Formula & Symmetry & Case & Functional & Average transverse strain [%] \\
\hline
TaMoS$_{2}$Se$_{2}$ & P$\bar{6}$m2 & -1.5% uniaxial deformation along [1$\bar{1}$00] & PBE+D3(BJ) & 0.285 \\
MgZnSSe & P3m1 & +0.8% uniaxial deformation along [0001] & DFT (PBEsol) & -0.228 \\
scheelite-type SrMoO4 & I41/a & +2% uniaxial strain along [001] & DFT (PBE) & -0.492 \\
2H-carborundum & - & -2% uniaxial deformation along [1$\bar{1}$00] & DFT (PBE) & 0.287 \\